Q: What does r²SCAN give for orthorhombic HfAsSe [Immm, #71]?
A: The volume per atom is 20.2 Å3/atom.

Task: estimate the r²SCAN+rVV10 result for BiInBr6 [C2].
Answer: effective mass of holes at 12° to the bc-plane normal 1.2 m_0, mh* (12° from c) 2.4 m_0 and mh* (∥ b) 3.1 m_0

Q: What does r²SCAN give for tetragonal Zr2NbSn [P4/mmm, #123]?
A: The ΔEf is -0.34 eV atom⁻¹.

Task: estimate the r²SCAN+U result for NiTiTaO6 [P42nm].
Answer: paramagnetic Curie temperature θp 9.0 K

Task: estimate the r²SCAN + spin-orbit coupling result for orthorhombic Cs2AuCl [Cmcm, #63].
Answer: spin-orbit-induced spin splitting in the valence band 0.00 meV, valence-band spin-splitting coefficient α 0.00 eV Å, conduction-band spin splitting 0.00 meV and conduction-band spin-splitting coefficient α 0.00 eV Å

Q: What does r²SCAN give for rhombohedral Ba4MgIr3O12 [R-3m, #166]?
A: The total magnetic moment per atom is 0.00 μB/atom.

Task: estimate the r²SCAN+rVV10 result for C11H6N2O [P21/c].
Answer: electron DOS mass mde 8.6 m_0, Nc at 300 K 6.3e+20 cm⁻³, energy separation to the next conduction band 0.00 eV, hole effective mass mp* 8.7 m_0, valence band DOS mass 8.6 m_0 and effective density of states at the valence band edge at 300 K 6.4e+20 cm⁻³

Q: What does r²SCAN give for rhombohedral Hf3Pd2Al7 [R-3m, #166]?
A: The mean interband ε″ (800–2500 nm) is 30.

Task: estimate the r²SCAN result for tetragonal LaMnNiC2 [I-4m2, #119].
Answer: Mn quadrupolar coupling constant CQ (absolute value) 13.7 MHz, highest Mn NQR frequency 4.10 MHz, electric field gradient Vzz at Ni 2.35 ×10²¹ V/m², ηQ(Ni) 0.00, Ni quadrupolar coupling constant CQ (absolute value) 9.19 MHz and highest Ni NQR frequency 4.60 MHz

Q: What does r²SCAN+U give for monoclinic CaV2(PO4)3 [C2, #5]?
A: The shear modulus μ is 56.6 GPa, the modulus of elasticity is 150 GPa, the Poisson's ratio is 0.32, the mass per unit volume is 3.12 g/cm³, the bulk modulus −V(∂P/∂V) is 140 GPa and the universal anisotropy factor AU is 0.07.

Q: What does r²SCAN give for Sc4CoRh3 [P4/mmm]?
A: The elastic stiffness C11 is 236 GPa, the elastic stiffness C12 is 84.0 GPa, the elastic stiffness C13 is 92.5 GPa, the elastic stiffness C33 is 207 GPa, the elastic stiffness C44 is 59.7 GPa and the elastic stiffness C66 is 59.8 GPa.

Task: estimate the r²SCAN+U result for monoclinic NiCo3(PO4)4 [Pm, #6].
Answer: shear modulus μ 56.4 GPa, modulus of elasticity 132 GPa, Poisson's ratio 0.17, mass per unit volume 3.90 g/cm³, bulk modulus −V(∂P/∂V) 64.2 GPa and universal anisotropy factor AU 0.32